DFT results

Task: estimate the r2SCAN meta-GGA result for silicon-site gallium complexed with a native carbon interstitial (Ga$_{\mathrm{Si}}$–C$_{\mathrm{i}}$) in 4H-silicon carbide (4H polytype, charge state 0, point group Cs).
Answer: carbon–carbon bond distance in the defect centre 1.285 Å and total magnetic moment (spin contribution) 1 Bohr magnetons

Task: estimate the r²SCAN+rVV10 result for a C atom (bonded to 3 C and As) of intact adsorbed AsH2(tBu) on clean (111) surface of copper (adsorbate coverage of 1.14 per nm²).
Answer: r(C-C) 1.52 Å, bond length d(C-As) 2.01 Å and height above the topmost non-hydrogen atom of the adsorbate-free surface 3.7 Å